Computed values

Crystal & Space group & Case & Method & Remark & Result \\
\hline
amorphous InGaZnO4 quenched at 3 K/ps & - & In atom (bonded to 5 O; to 6 O without the defect; 2.24 Å from the defect) at an O vacancy (charge +2; the missing O was bonded to 1 In, 2 Ga and 1 Zn; nearest metals In at 2.2 Å, Zn at 2.4 Å, Ga at 2.5 Å, Ga at 2.8 Å and In at 3.1 Å) & r2SCAN meta-GGA & not checked against measurements; a learned potential made the glass; without the cell's charged background, about 0.2 eV higher per unit of positive charge; with the core hole its sign may differ & initial-state In 1s core-level binding energy shift relative to the In average in the defect-free film 0.19 eV; In 1s binding energy shift in the initial-state approximation, relative to the same atom without the defect 0.64 eV \\
the gas-phase dissociative ionization e⁻ + Zn(OiPr) → Zn + OiPr⁺ (rearranged) + 2 e⁻ & - & - & ωB97M-V//ωB97X-D3(BJ) & not checked against measurements & thermochemical threshold at 0 K 6.76 eV \\
4H-carborundum & P6_3mc, #186 & Ir-on-Si substitution, on the hexagonal site of Si, net spin 0 μB at charge +1 and 1 μB at charge 0 & HISS & such values missed their lab check & PL band width W(0 K) for electron capture by the +1 state 0.39 eV; spectral width of the emission at T = 0 K (h⁺ capture, initial q = 0) 0.39 eV \\
Si & P63/mmc & Zr on Si's site at the I3 (T2) stacking fault on (0001), charge 0 & r2SCAN (VASP) & not checked against measurements & segregation energy at the site closest to the fault plane (negative = bound) 0.527 eV; minimum segregation energy among sites near the fault, negative if attractive -0.017 eV; change in fault energy per 1% of sites, estimated for a dilute random solid solution 24.5 mJ/m² \\
heavily arsenic-doped 4H-SiC (P6_3mc) with 1.56% silicon-site substitution (7.6×10²⁰ cm⁻³) & - & periodic array of neutral dopants, site beside 4 C (quasi-cubic), at the undoped r2SCAN lattice, site symmetry 3m, no spin-orbit coupling & HSE06 on r2SCAN geometries & not checked against measurements; another form is close in energy, and other methods may prefer it & band velocity at the Fermi surface normalized to the undoped band's (corrected for the dopant array's band folding) 0.95; spectral weight of the unfolded band at the Fermi surface 97 %; As band character at EF 5.8 %; site-projected band weight at the Fermi surface (replaced atom, before doping) 1.0 % \\
perovskite SrTiO3 with 3 Ba for Sr in 4 formula units & - & lowest arrangement found, (001) film clamped to the lattice of LaNiO3, space group P4mm & DFT (PBEsol) & not checked against measurements; for one orientation of the dopants & strain energy with respect to the stress-free structure 165.7 meV per formula unit; average in-plane stress (tensile positive) -9.7 GPa; imposed biaxial strain (positive values are tensile) -4.29 % \\
gas-phase dissociation SnMeEt⁺ → SnEt + CH3⁺ & - & - & ωB97M-V//ωB97X-D3(BJ) & not checked against measurements & energy of dissociation at 0 K 4.62 eV \\
[TiO(SO4)(H2O)4] species in an aqueous medium & - & distorted octahedral, singlet, ligand bound by 1 sulfuryl O; ligand, in any protonation state: sulfate & B3LYP-D4/C-PCM with no outer waters & - & oxygen–hydrogen bond length for the most positive hydrogen 0.971 Å; ZPE correction 314.7 kJ/mol; co-ordination number of the titanium centre 6 \\
fluorinated β-Ga2O3(010) with 11.6×10¹⁴ F/cm² & - & ligand transfer F* + SnCl4 → Cl* + SnFCl3, which hands Cl to a top Ga atom (originally bonded to 3 F and 2 O), 1.37 nm² cell & RPBE//r2SCAN+rVV10 & r2SCAN+rVV10 missed its lab check on barriers; a higher saddle may lie on the way; a lower path may exist; the barrier may be largely the molecule's release from another site; the surface is metastable, as it has a lower form & intrinsic activation energy (relative to the adsorbed reactant) 0.78 eV; energy of the transition state relative to the isolated reactants 0.92 eV; ETS − E_products(ads) 0.75 eV; overall energy barrier, desorption included (largest energy rise from any state to any later state) 0.92 eV \\
decomposition of surface-bound CH3C(C)CCH3 to CH3C(C)CCH2* and H* on Ru/Si-terminated CsCl-type RuSi (110) & - & - & RPBE//rev-vdW-DF2 & - & transition-state energy relative to the adsorbed reactant 0.94 eV \\
amorphous In-Ga-Zn oxide (In:Ga:Zn = 2:1:3) & - & In atom (bonded to 5 O; 3.93 Å from the defect) at an O vacancy holding two H (charge 0; as two H on metals; the missing O was bonded to 1 In, 1 Ga and 2 Zn; nearest metals Ga at 1.9 Å, Zn at 2.1 Å, Zn at 2.1 Å, In at 2.4 Å and Zn at 3.3 Å) & HSE06 on r2SCAN geometries & such values missed their lab check, which had only other elements; a learned potential made the glass & quadrupole coupling constant C_Q of ¹¹⁵In -321 MHz \\
adsorbate-free In2O3(111) (bixbyite) & - & reaction In* + 3 HCl(g) + 2 N2H4(g) → In vacancy holding 3 H + InCl3(N2H4)2(g) at a top In atom (originally bonded to 5 O), 1.78 nm² cell & ωB97M-V//r2SCAN+rVV10 & not checked against measurements & overall reaction energy per removed atom -3.71 eV \\
α-aluminium oxide & R-3c, #167 & N diffusing interstitially, path: the lowest for long-range travel, charge +3 & r2SCAN meta-GGA & depends on the cell's size; a rival form or path lies close; not checked against measurements & migration barrier at a hydrostatic volumetric strain of -1.5% 3.064 eV; migration barrier at a hydrostatic volumetric strain of +1.5% 2.823 eV; migration energy at +2% biaxial strain in the (001) plane 2.205 eV; lowest migration barrier over all orientations with uniaxial stress along [100] giving -1% strain 2.972 eV; lowest migration barrier over all orientations with uniaxial stress along [100] giving +1% strain 2.755 eV \\
monoclinic HfO2(010) between TiN(001) electrodes with 3.7 more O per nm² & - & O atom (bonded to 1 Ti at 1.70 Å and 1 Mg at 1.96 Å with an angle of 127°; bonded to the added Mg; 2.0 Å into the monoclinic HfO2(010) from the electrode's outer plane) at Mg on Hf's site (3.2 Å into the monoclinic HfO2(010) from the electrode's outer plane) in a stack & r2SCAN ΔSCF & atoms' shifts narrowly missed their lab check; one small model of the interface; the shift's zero is unsure by a few tenths of an eV & O 1s binding energy minus its mean over atoms 3 to 5.5 Å from the metal in monoclinic HfO2(010) without the defect -1.47 eV \\
the gas-phase ligand exchange TiF4 + Al(CH3)3 → Ti(CH3)F3 + Al(CH3)2F & - & - & ωB97M-V//ωB97X-D3(BJ) & not checked against measurements & 298 K reaction enthalpy -16.5 kJ/mol; free enthalpy of reaction ΔrG at 100 °C and 1 bar -25.3 kJ/mol; free enthalpy of reaction ΔrG at 200 °C and 1 bar -27.9 kJ/mol; free enthalpy of reaction ΔrG at 300 °C and 1 bar -30.6 kJ/mol; free enthalpy of reaction ΔrG at 400 °C and 1 bar -33.4 kJ/mol \\
monoclinic HfO2 & P21/c & P on O's site, charge -1, on the O site with 3 Hf at 2.04 to 2.14 Å & r2SCAN meta-GGA & such values missed their lab check & initial-state ΔBE(O 1s) vs. defect-free crystal (single atom at r = 2.7 Å from defect center) -0.44 eV; O 1s binding energy shift from the defect-free crystal in the initial-state approximation, for one atom 2.8 Å from the defect centre (lower value of 2 site types at this distance) -0.40 eV; initial-state O 1s core-level binding energy shift relative to the pristine crystal, averaged over 2 atoms at 2.8 Å from the defect center (higher value of 2 inequivalent site types at that distance) -0.30 eV; O 1s binding energy shift from the defect-free crystal in the initial-state approximation, for one atom 2.9 Å from the defect centre (lower value of 2 site types at this distance) -0.38 eV; O 1s BE(defective) − BE(pristine), initial state only, single atom, higher-valued of 2 kinds of site at 2.9 Å from the defect centre -0.30 eV; initial-state ΔBE(O 1s) vs. defect-free crystal (single atom at r = 3.0 Å from defect center) -0.14 eV \\